DFT results

r2SCAN+rVV10 run on amorphous Na2Si2O5 network, one Ar atom, at one cell's bottleneck, in a ring of 2 Na, 4 Si and 6 O atoms, centred 2.14 Å from the nearest atom of the undisturbed glass, closest contact Ar to O 2.58 Å, at the transition state (remark: a learned potential made the glass) finished: harmonic wavenumber of the guest with the glass held still (highest mode) = 270 cm-1, harmonic wavenumber of the guest with the glass held still (2nd highest mode) = 160 cm-1
rev-vdW-DF2 run on Si(001)-(2×1) slab with the remaining surface sites passivated by chlorine, band of the Si-H stretch of SiH bonded to two Cl and Si (one mode per cell) at the reacting site after the step SiHCl3(g) → SiHCl2* + Cl* (at the two atoms of one dimer (bare Si and bare Si)), 2.4 nm² cell (remark: the product may have lower forms) finished: mean length of the stretching bonds = 1.489 Å
rev-vdW-DF2 run on atomic N on the Si-terminated C49-TiSi2(021) surface, axes a < c < b, the most weakly bound atom of an adsorbed layer of 9.8 N atoms/nm² (8 per cell), with the others left on the surface, most stable site (remark: the real surface would probably be partly covered by its own adatoms; the layer reconstructs the surface, and other reconstructions may be lower; metastable, as a structure with one of the layer's atoms under the surface lies lower) finished: height of N above the clean surface's top atoms = 0.10 Å, distance from N to the nearest Si = 1.75 Å, distance from N to the nearest Ti = 1.89 Å, distance from N to the nearest other N of the layer = 2.63 Å, Bader charge of N = -1.63 e
transition-state theory with Eckart tunneling on PW6B95-D3(BJ)//ωB97X-D3(BJ) (ωB97X-V for some structures) run on gas-phase conversion of WHBr4 to WH2Br3 via protonolysis by H2 with release of HBr (remark: the same calculation in ωB97M-V missed its lab check on rates; strong spin-orbit coupling is left out) finished: log10 of the rate constant in cm³ molecule⁻¹ s⁻¹ (100 °C, high-pressure limit) = -24.5, log10 of the rate constant in cm³ molecule⁻¹ s⁻¹ (200 °C, high-pressure limit) = -21.8, log10 of the rate constant in cm³ molecule⁻¹ s⁻¹ (300 °C, high-pressure limit) = -20.0, log10 of the rate constant in cm³ molecule⁻¹ s⁻¹ (400 °C, high-pressure limit) = -18.7
r2SCAN+rVV10 run on β-Si3N4(10-10) surface terminated with 4.5 NH2 and 4.5 NH per nm², band of the N-H stretch of weakly hydrogen-bonded NH bonded to Hf and Si (one mode per cell) at the reacting site after the step N-H* + Hf(NMe2)4 → N-Hf(NMe2)3* + HNMe2, 1.3 nm² cell (remark: such values missed their lab check in r2SCAN+rVV10; the product may have lower forms; rough for a hydrogen-bonded group) finished: anharmonic wavenumber (Morse estimate) = 3345 cm-1
r2SCAN+rVV10 run on antipolar orthorhombic (Pbca) ZrO2 with Nd on 6.25% of the cation sites and compensating vacancies on 1.56% of the O sites, clamped to the polar phase's (001) plane at -2% biaxial strain, in its own lowest orientation, one quasi-random Zr30Nd2O63 cell (remark: not checked against measurements) finished: energy relative to the polar Pca21 film = -35.9 meV per formula unit
rev-vdW-DF2 run on reaction Mo(CH2CHCH2)Cp(CO)2* + O* → MoCp(CO)2* + CH2CH(CH2)O* on Mo(110) precovered with 9.1 O per nm², 1.75 nm² cell (remark: this method missed its lab check on clean surfaces' barriers; the barrier may be too high, as the path starts above the reactants' lowest state; the layer rearranges into a higher form than its reference, and a lower one may exist; the barrier may be too low, as DFT didn't follow the whole path; DFT didn't follow the whole path) finished: activation barrier from the separately adsorbed reactants = 1.98 eV
RPBE//rev-vdW-DF2 run on dissociation of adsorbed CHC into adsorbed CH and adsorbed carbon on the Mo/Si-terminated tetragonal MoSi2(110) surface (remark: not checked against measurements) finished: reaction energy (each species adsorbed separately) = -0.81 eV